Computed values

Task: estimate the DFT-PBEsol result for cubic CsAg3Cl4 (space group Pm-3m, No. 221).
Answer: bulk modulus 34 GPa

Q: What does PET-OMAD-S (machine-learned potential) give for TaNbRe2Si8 (space group P-1)?
A: The bulk modulus is 198 GPa.